DFT results

H₃PO₄ attack on a Ga(OH)₂(H₂O)-OGa(OH)₂(H₂O) cluster representing Ga₂O₃ with Ga–O bond rupture in aqueous medium, 3 additional explicit H₂O, etchant at 1 mol L⁻¹, path starting with binding of the new group at the metal center / ωB97M-V/SMD//B3LYP-D4 (remark: this method missed its lab check; includes the metal's uptake of water; the metal may hold too few waters; forms with a further bridge, which can be much lower, were left out) / Gibbs free energy of association of the separated reactants into the reactant complex at 25 °C: -6.0 kJ mol⁻¹ / relative Gibbs energy of TS1 (Ga-O formation, 25 °C, separated reactants taken as zero): 5.4 kJ mol⁻¹ / ΔG of the intermediate vs. separated reactants (bond intact, new ligand other than H2O on the metal, 25 °C): -43.8 kJ mol⁻¹ / ΔG of TS2 vs. separated reactants (Ga–O cleavage, 25 °C): -8.7 kJ mol⁻¹ / ΔG_PC relative to isolated reactants (T = 25 °C): -23.2 kJ mol⁻¹
aqueous cleavage of the Si-O bond of Si(CH2Cl)(OH)2-OSiH3 (a cluster model of a low-k film or a silane's monolayer) by HF with H3O⁺, with 3 extra water molecules treated explicitly, 1 mol L⁻¹ preassembled etchant, via an associative pathway / ωB97M-V/C-PCM//B3LYP-D4 (remark: this method missed its lab check) / Gibbs free energy of association of the separated reactants into the reactant complex at 25 °C: 20.4 kJ mol⁻¹ / Gibbs energy change at 25 °C on going from the separated reactants to transition state 1 (Si-F formation accompanied by 3 H transfers): 78.5 kJ mol⁻¹ / relative free energy ΔG of the adduct IM1 at 25 °C (separated reactants taken as zero): 24.1 kJ mol⁻¹ / ΔG of the second intermediate vs. separated reactants (adduct, 25 °C): 36.6 kJ mol⁻¹ / free energy of the H-transfer transition state TS3 relative to the isolated reactants at 25 °C: 40.4 kJ mol⁻¹ / free energy of adduct intermediate IM3 with respect to the isolated reactants at 25 °C: 39.2 kJ mol⁻¹
F⁻ attack on a Si(OH)₃-OSi(OH)₃ cluster representing SiO₂ with Si–O bond rupture in aqueous medium, 6 additional explicit H₂O, etchant at 1 mol L⁻¹, associative reaction path / LC-ωPBE-D3(BJ)/SMD//B3LYP-D4 (remark: this method missed its lab check) / Gibbs free energy of association of the separated reactants into the reactant complex at 25 °C: -17.3 kJ mol⁻¹ / relative Gibbs energy of TS1 (Si-F formation, 25 °C, separated reactants taken as zero): 22.1 kJ mol⁻¹ / Gibbs free energy change for forming the intermediate adduct from the separated reactants at 25 °C: 15.6 kJ mol⁻¹ / ΔG of TS2 vs. separated reactants (Si–O cleavage, 25 °C): 43.1 kJ mol⁻¹ / ΔG_PC relative to isolated reactants (T = 25 °C): 11.0 kJ mol⁻¹
cleavage of the Ge–H bond in the GeH₂(SiH₃)–H cluster model of SiGe by HF₂⁻ in aqueous solution, microsolvated by 3 additional H2O, c(etchant) = 1 mol/L, direct path without an adduct / ωB97M-V/SMD//B3LYP-D4 (remark: this method missed its lab check) / Gibbs free energy of association of the separated reactants into the reactant complex at 25 °C: 28.7 kJ mol⁻¹ / Gibbs energy of activation Δ‡G from separated reactants (germanium–fluorine bond formation, germanium–hydrogen bond cleavage and hydrogen transfer, T = 25 °C): 129.6 kJ mol⁻¹ / ΔG_PC relative to isolated reactants (T = 25 °C): 16.0 kJ mol⁻¹
cleavage of the Ge–H bond in the Ge(SiH₃)(OH)₂–H cluster model of SiGe by HF₂⁻ in aqueous solution, 3 additional explicit H₂O, etchant at 1 mol L⁻¹, associative reaction path / ωB97M-V/C-PCM//B3LYP-D4 (remark: this method missed its lab check) / Gibbs free energy of association of the separated reactants into the reactant complex at 25 °C: 16.5 kJ mol⁻¹ / G_rel of the Ge–F bond-forming, H-transfer transition state TS1 (25 °C, zero at separated reactants): 49.9 kJ mol⁻¹ / Gibbs free energy change for forming the intermediate adduct from the separated reactants at 25 °C: 31.8 kJ mol⁻¹ / ΔG‡ of TS2 (Ge–H scission with H transfer, 25 °C) measured from the separated reactants: 104.9 kJ mol⁻¹ / ΔG_PC relative to isolated reactants (T = 25 °C): -25.5 kJ mol⁻¹
the aqueous cleavage of the B-O bond of B(OH)2-OSi(OH)3 (a cluster model of borosilicate glass) by H3PO4, 3 further explicit waters, etchant at 1 mol/L, associative path / DLPNO-CCSD(T)/CBS//B3LYP-D4 plus ωB97M-V/SMD solvation (remark: this method missed its lab check) / Gibbs free energy of association of the separated reactants into the reactant complex at 25 °C: 26.2 kJ mol⁻¹ / relative Gibbs energy of TS1 (B-O formation, 25 °C, separated reactants taken as zero): 47.0 kJ mol⁻¹ / Gibbs free energy change for forming the intermediate adduct from the separated reactants at 25 °C: 43.4 kJ mol⁻¹ / Gibbs free energy ΔG at 25 °C of the second transition state, in which the B–O bond breaks and H is transferred, referenced to infinitely separated reactants: 62.5 kJ mol⁻¹ / ΔG_PC relative to isolated reactants (T = 25 °C): 30.9 kJ mol⁻¹
Si-Si bond cleavage in SiH₂(OH)-SiF₃ (a cluster model of silicon) by F⁻ in aqueous solution, 3 additional explicit H₂O, etchant at 1 mol L⁻¹, associative reaction path / r2SCAN-D4/SMD//B3LYP-D4 (remark: this method missed its lab check) / Gibbs free energy of association of the separated reactants into the reactant complex at 25 °C: 8.9 kJ mol⁻¹ / relative Gibbs energy of TS1 (Si-F formation, 25 °C, separated reactants taken as zero): 23.8 kJ mol⁻¹ / relative free energy ΔG of the adduct IM1 at 25 °C (separated reactants taken as zero): -2.4 kJ mol⁻¹ / Gibbs free energy of TS2 (Si–Si bond cleavage) relative to the separated reactants at 25 °C: 13.0 kJ mol⁻¹ / ΔG(IM2) relative to isolated reactants (bond cleaved, new group on central atom, T = 25 °C): 4.5 kJ mol⁻¹ / INT3 free energy at 25 °C referenced to infinitely separated reactants (after bond scission, with a new group on the reaction center): 13.3 kJ mol⁻¹
the aqueous cleavage of the Si-C bond of Si(OH)3-CH2SiH3 (a cluster model of SiC or SiCO) by F⁻, 6 further explicit waters, etchant at 1 mol/L, associative path / ωB97M-V/SMD//B3LYP-D4 (remark: this method missed its lab check) / Gibbs free energy of association of the separated reactants into the reactant complex at 25 °C: -2.5 kJ mol⁻¹ / relative Gibbs energy of TS1 (Si-F formation, 25 °C, separated reactants taken as zero): 44.0 kJ mol⁻¹ / Gibbs free energy change for forming the intermediate adduct from the separated reactants at 25 °C: 31.6 kJ mol⁻¹ / G(TS2) − ΣG(isolated reactants) for Si–C bond breaking with H transfer at 25 °C: 129.6 kJ mol⁻¹ / ΔG_PC relative to isolated reactants (T = 25 °C): -67.0 kJ mol⁻¹